Computed values

When NiPdSi₄Ti₂ (Pm, #6) is calculated with PBEsol+DMFT, the largest paramagnetic-state d-shell local moment at long times is 0.111 Bohr magnetons and the maximum equal-time d-shell moment is 1.645 Bohr magnetons. We ran PBEsol+DMFT on Fe_Sn in NbS₂Se₂Sn (P3̄m1, #164) (site fraction 1/4) and found that its largest paramagnetic-state d-shell local moment at long times is 1.684 Bohr magnetons and its maximum equal-time d-shell moment is 2.140 Bohr magnetons. We ran PBEsol+DMFT on W_V in D022 Pd₃V (site fraction 1/8) and found that its largest paramagnetic-state d-shell local moment at long times is 1.428 Bohr magnetons and its maximum equal-time d-shell moment is 2.341 Bohr magnetons. When the (010) surface of Sc2FeC2 (C2/m) (9.2 Å film) is calculated with PBEsol+DMFT, the largest paramagnetic-state d-shell local moment at long times is 0.843 Bohr magnetons, the maximum equal-time d-shell moment is 1.921 Bohr magnetons and the quasiparticle mass renormalisation is 1.777. We ran PBEsol+DMFT on Mn_B in wurtzite BP (P6₃mc, #186) (site fraction 1/36) and found that its largest paramagnetic-state d-shell local moment at long times is 3.816 Bohr magnetons and its maximum equal-time d-shell moment is 3.979 Bohr magnetons. We ran PBEsol+DMFT on V_Ni⁰ in CoFeNiO₄ (Imma, #74) (cell size N_atoms = 28) and found that its largest paramagnetic-state d-shell local moment at long times is 4.660 Bohr magnetons and its maximum equal-time d-shell moment is 4.696 Bohr magnetons. When AsCoNb₄ (P4/mcc, #124) is calculated with PBEsol+DMFT, the largest paramagnetic-state d-shell local moment at long times is 0.108 Bohr magnetons and the maximum equal-time d-shell moment is 1.745 Bohr magnetons. We ran PBEsol+DMFT on Pd_Sb (site 2 of 2) in GeSb₂Te₄ (R3m, #160) (site fraction 1/8) and found that its largest paramagnetic-state d-shell local moment at long times is 0.074 Bohr magnetons and its maximum equal-time d-shell moment is 0.560 Bohr magnetons. We ran PBEsol+DMFT on FePdRhZn (F4̄3m, #216) and found that its largest paramagnetic-state d-shell local moment at long times is 2.904 Bohr magnetons and its maximum equal-time d-shell moment is 3.024 Bohr magnetons. When the (110) surface of VO2 (Cmcm) (4.7 Å film) is calculated with PBEsol+DMFT, the largest paramagnetic-state d-shell local moment at long times is 1.877 Bohr magnetons and the maximum equal-time d-shell moment is 2.131 Bohr magnetons. When Ba3NiRu2Ir3As6 (F222) is calculated with PBEsol+DMFT, the largest paramagnetic-state d-shell local moment at long times is 0.140 Bohr magnetons, the maximum equal-time d-shell moment is 1.466 Bohr magnetons and the quasiparticle mass renormalisation is 1.085. When the (100) surface plane of AsFe₂Ni (I4/mmm, #139) (5.2-Å-thick slab) is calculated with PBEsol+DMFT, the largest paramagnetic-state d-shell local moment at long times is 2.578 Bohr magnetons and the maximum equal-time d-shell moment is 2.753 Bohr magnetons. We ran PBEsol+DMFT on Ga substituting for Pt in HfIrPtNi (Pmmm) (1 in 8) and found that its largest paramagnetic-state d-shell local moment at long times is 0.148 Bohr magnetons and its maximum equal-time d-shell moment is 1.032 Bohr magnetons. We ran PBEsol+DMFT on V_Sb⁰ in NiSb₂ (Pa3̄, #205) (cell size N_atoms = 24) and found that its largest paramagnetic-state d-shell local moment at long times is 0.045 Bohr magnetons and its maximum equal-time d-shell moment is 0.986 Bohr magnetons. We ran PBEsol+DMFT on N₄V₃W₃ (P4mm, #99) and found that its largest paramagnetic-state d-shell local moment at long times is 0.195 Bohr magnetons and its maximum equal-time d-shell moment is 1.748 Bohr magnetons. When Sr2FeAuO6 (R-3) is calculated with PBEsol+DMFT (remark: not the ground state), the largest paramagnetic-state d-shell local moment at long times is 4.401 Bohr magnetons and the maximum equal-time d-shell moment is 4.472 Bohr magnetons. When Li substituting for Cu (site 1 of 3) in γ-CuMoO4 (P-1) (1 in 6) is calculated with PBEsol+DMFT, the largest paramagnetic-state d-shell local moment at long times is 0.946 Bohr magnetons and the maximum equal-time d-shell moment is 1.008 Bohr magnetons. We ran PBEsol+DMFT on a freestanding sheet of Br₆Cu₂Mo (R3̄, #148) (layer number N = 1) and found that its largest paramagnetic-state d-shell local moment at long times is 2.270 Bohr magnetons and its maximum equal-time d-shell moment is 2.688 Bohr magnetons. When Y substituting for La in La2FeSnO6 (R-3) (1 in 6) is calculated with PBEsol+DMFT (remark: not the ground state), the largest paramagnetic-state d-shell local moment at long times is 3.834 Bohr magnetons and the maximum equal-time d-shell moment is 3.860 Bohr magnetons. We ran PBEsol+DMFT on a freestanding sheet of NbS₁₀Sn₂Ti₂ (C2/m, #12) (layer number N = 1) and found that its largest paramagnetic-state d-shell local moment at long times is 0.150 Bohr magnetons, its maximum equal-time d-shell moment is 1.649 Bohr magnetons and its quasiparticle mass renormalisation is 1.085. When V_O⁰ in Ga₂MnO₄ (I4̄, #82) (cell size N_atoms = 35) is calculated with PBEsol+DMFT, the largest paramagnetic-state d-shell local moment at long times is 4.844 Bohr magnetons and the maximum equal-time d-shell moment is 4.860 Bohr magnetons. When v_Se⁰ (site 6 of 7) in Pt₂SSe₇V₂ (Pm, #6) (cell size N_atoms = 24) is calculated with PBEsol+DMFT, the largest paramagnetic-state d-shell local moment at long times is 1.029 Bohr magnetons and the maximum equal-time d-shell moment is 1.989 Bohr magnetons. When the (101) surface plane of PdSe (P4₂/mmc, #131) (6.3-Å-thick slab) is calculated with PBEsol+DMFT, the largest paramagnetic-state d-shell local moment at long times is 0.026 Bohr magnetons and the maximum equal-time d-shell moment is 0.861 Bohr magnetons. When CoTi (Pm3̄m, #221) is calculated with PBEsol+DMFT, the largest paramagnetic-state d-shell local moment at long times is 0.420 Bohr magnetons and the maximum equal-time d-shell moment is 1.626 Bohr magnetons.